DFT results

1. CRu3Zr in Pm-3m, zirconium-site yttrium, 1 out of 8: DFT-PBEsol substitution energy 0.44 eV
2. GaIn3PSb3 in P1, phosphorus-site silicon, 1 out of 4: DFT-r2SCAN (remark: doubtful) substitution energy 1.27 eV
3. MgPb3Sn2Te6 in P-1, Bi substituting for Te (next to 3 Pb and 3 Sn), 1 in 18: DFT-PBEsol substitution energy 1.15 eV
4. SrMgS2O8 in R-3, N substituting for O (3-fold site), 1 in 24: DFT-PBEsol substitution energy 4.92 eV
5. L12 CrPt3 in Pm-3m, platinum-site cadmium, 1 out of 24: PET-OMat-S (machine-learned potential) substitution energy 0.38 eV
6. Al2As8Ga3In3 in Cm, aluminum-site silicon (site 1 of 2), 1 out of 6: DFT (LDA) (remark: doubtful: it includes the strain energy of another functional's geometry) substitution energy 1.57 eV
7. CdHg4Te8Zn3 in Cm, mercury-site gallium (site 1 of 4), 1 out of 12: DFT-PBEsol (remark: doubtful) substitution energy 0.13 eV
8. pyrochlore Mo2O7Y2, yttrium-site calcium, 1 out of 8: r2SCAN+D3(BJ)-ATM (remark: doubtful: it includes the strain energy of another functional's geometry) substitution energy 1.21 eV
9. PdPtZr6 in Pm-3, zirconium-site sodium, 1 out of 24: DFT-PBEsol substitution energy 2.38 eV
10. tistarite (titanium(III) oxide), oxygen-site silicon, 1 out of 24: DFT-PBEsol substitution energy 8.73 eV
11. CoP2W in P63/mmc, cobalt-site copper, 1 out of 8: DFT (LDA) (remark: doubtful: it includes the strain energy of another functional's geometry) substitution energy 1.55 eV
12. Ca3O12Sn4Sr in Pm, tin-site indium (site 2 of 2), 1 out of 8: PET-OMat-S (machine-learned potential) substitution energy 1.65 eV
13. Cd3Mg3S8Zn2 in P-4, magnesium-site lithium (site 1 of 2), 1 out of 6: SevenNet-l3i5 (machine-learned potential) substitution energy 1.06 eV
14. nickel disilicide in Fm-3m, silicon-site titanium, 1 out of 16: DFT-r2SCAN substitution energy -0.61 eV
15. NbMo5 in C2/m, Hf substituting for Nb, 1 in 6: DFT-PBEsol (remark: doubtful) substitution energy 0.06 eV
16. ordered Sr0.5Ca0.5Bi3 in P4/mmm, strontium-site barium, 1 out of 4: DFT-PBEsol substitution energy -0.20 eV